DFT results

According to perturbation theory (r²SCAN), SnCoPa (No. 216) (temperature: 900, bands: hse06, carriers: holes, doping: 19) has an electronic relative permittivity εel provided to AMSET of 28.7. According to perturbation theory (r²SCAN), KInSiTe4 (I222) (temperature: 900, bands: hse06, carriers: electrons, doping: 19) has an electronic relative permittivity εel provided to AMSET of 5.9. According to perturbation theory (r²SCAN), stannite HgCu2GeS4 has an electronic relative permittivity εel provided to AMSET of 10.5. According to perturbation theory (r²SCAN), HgMg17Si9 (No. 146) (temperature: 300, bands: hse06, carriers: holes, doping: 19) has an electronic relative permittivity εel provided to AMSET of 14.6. According to perturbation theory (r²SCAN), HgAsP (No. 33) (temperature: 900, bands: hse06, carriers: electrons, doping: 19) has an electronic relative permittivity εel provided to AMSET of 13.0. At the perturbation theory (r²SCAN) level, half-Heusler SnCoTa (temperature: 300, bands: hse06, carriers: holes, doping: 19) shows an electronic relative permittivity εel provided to AMSET of 19.4. According to perturbation theory (r²SCAN), ZnCd2MgSb4 (No. 4) (temperature: 600, bands: hse06, carriers: electrons, doping: 19) has an electronic relative permittivity εel provided to AMSET of 18.5. At the perturbation theory (r²SCAN) level, disilicon tritelluride (Si2Te3) (No. 12) (temperature: 900, bands: hse06, carriers: electrons, doping: 19) shows an electronic relative permittivity εel provided to AMSET of 7.1.